DFT results

Compound	Space group	System	Theory	Remark	Result	experimental value
Ag3PSe4	No. 31	Fe_P, site fraction 1/4	DFT-r2SCAN	-	calculated widest gap near the Fermi level 0.533 eV; calculated gap between filled and empty levels 0.000 eV	-
Ir-In-Al compound Ir5InAl4	No. 123	Tl_In, site fraction 1/4	r²SCAN+SOC	doubtful: it includes the strain energy of another functional's geometry	substitution energy 1.4 eV	-
ScCoH3	Cmcm	(100) surface, 3.4 Å film	DFT-HSE06	-	calculated band gap 0.7 eV	-
C4NbSiTi2(11-20) surface	No. 156	slab thickness = 8.1 Å	DFT-r2SCAN	-	mean distance to the nearest neighbour 1.935 Å; distance between the film's outermost nuclei 6.677 Å; shortest distance between two atoms 1.786 Å	-
Lu-Cd compound LuCd	-	(110)-oriented film, ~13 Å thick, outermost Cd replaced by In	HISS+SOC	-	work function 4.1 eV	-
potassium platinum hydride K2PtH4	No. 136	(100)-oriented surface, slab thickness = 13.9 Å	DFT (LDA)	doubtful: it includes the strain energy of another functional's geometry	surface energy 0.3 J/m2	-
rocksalt indium phosphide	No. 225	Sn_P, site fraction 1/27	DFT-r2SCAN	-	lattice constant a 5.520 Å; mean distance from the doped site to its 6 nearest neighbours 2.962 Å; change in volume per atom 1.329 %	-
Sr-Zn-Ga-Sn compound Sr2Zn4GaSn3	No. 115	Sb_Sn (4-fold site), site fraction 1/12	DFT-HSE06	doubtful: it includes the strain energy of another functional's geometry	substitution energy -0.1 eV	-
yttrium molybdenum nitride YMoN3	No. 15	W_Mo, site fraction 1/8	DFT-HSE06	-	lattice constant a 10.98 Å; lattice constant b 9.485 Å; lattice constant c 6.228 Å; mean distance from the doped site to its 4 nearest neighbours 1.854 Å; change in volume per atom 0.364 %	-
barium germanide BaGe3	No. 139	Ca_Ba (12-fold site), site fraction 1/8	DFT-PBEsol	doubtful	substitution energy 0.5 eV	-
Cu2O	Pn-3m	(311) surface, 3.8 Å film	DFT-HSE06	-	ionization energy 5.5 eV	Cu2O (Pn-3m): ionisation energy 5.4 eV
cesium sodium iron bromide Cs2NaFeBr6	No. 139	Rb_Cs, site fraction 1/6	r²SCAN+rVV10	not the ground state	net spin moment of the cell 15 μB; largest spin moment on one atom 4.003 μB	-
orthorhombic barium titanate	-	Te_Ti, site fraction 1/6	DFT-PBEsol	-	calculated widest gap near the Fermi level 1.579 eV; calculated gap between filled and empty levels 1.579 eV	BaTiO3 (P4mm): band gap 3.3 eV (n-type)
Pd2Cu2Sn	C2/m	(100) surface, 12.6 Å film	r²SCAN+SOC	-	work function 4.5 eV	-
Zr2Ir	I4/mcm	(101) surface, 4.3 Å film	DFT (LDA)	doubtful: it includes the strain energy of another functional's geometry	surface energy 2.0 J/m2	-
Mo-Ni compound Mo4Ni3	No. 191	-	DFT-r2SCAN	-	lattice constant a 4.732 Å; lattice constant c 4.790 Å	-
STe2Zn3	No. 186	-	DFT-HSE06	-	calculated widest gap near the Fermi level 1.289 eV; calculated gap between filled and empty levels 1.289 eV	-
Ba4SrIn6	P-6m2	-	OFR2	-	density of states within about 0.4 eV of the Fermi level 0.693 states/eV per atom	-
As5Ca8P	No. 82	-	WC	-	density of states within about 0.4 eV of the Fermi level 0.657 states/eV per atom	-
calcium yttrium nickel silicide CaYNi4Si4	No. 65	-	DFT-r2SCAN	-	density of states within about 0.4 eV of the Fermi level 0.596 states/eV per atom	-
barium rhodium silicide BaRh4Si4	No. 87	Ge_Si, site fraction 1/12	DFT-HSE06	doubtful: it includes the strain energy of another functional's geometry	substitution energy 0.6 eV	-
Ba6Mg5Ag	Cmmm	(100) surface, 9.0 Å film	r²SCAN+SOC	doubtful: it includes the strain energy of another functional's geometry	surface energy 0.5 J/m2	-
Y6ZnSe5	C2/m	-	DFT (LDA)	doubtful: it includes the strain energy of another functional's geometry	formation energy -1.7 eV/atom	-
vanadium indium fluoride VInF3	No. 12	-	DFT-r2SCAN	-	volume 18 Å³/atom	-